First-principles data

HISS predicts that the O-site N dopant in a-InGaZnO4 (3 K/ps quench) (O site, pre-defect bonds to Ga of 1.89/1.89/1.92 Å, E_F = E_C, vs. ½N2 and ½O2) (remark: a learned potential made the glass; not checked against measurements, and a related check on crystals missed; a single hole may be bound too weakly; one site in one model; includes a lasting rearrangement of the glass) has a defect formation energy E^f[X^q] for q = 0 of 4.73 eV.
ωB97X-D3(BJ) predicts that gaseous GeH3(NCO)⁻ (doublet, anion of: (isocyanato)germane) has a maximum Hirshfeld spin population on a single H atom of 0.14 and a Hirshfeld spin population on the isocyanato ligand of 0.20.
r²SCAN predicts that Al migration by the vacancy mechanism in Nb (Im-3m) (on Nb's site, paired with a vacancy of Nb) (remark: this method missed its lab check on differences between solutes) has a Q with thermal equilibrium vacancies of 3.42 eV and an activation energy for diffusion with a frozen-in vacancy concentration of 0.63 eV.
r²SCAN predicts that interstitial H in amorphous In-Ga-Zn oxide (In:Ga:Zn = 4:2:3) (mean over O sites bonded to 1 In + 3 Zn) (remark: a learned potential made the glass; not checked against measurements) has a site energy relative to the O-site mean in charge state +1 of -0.08 eV.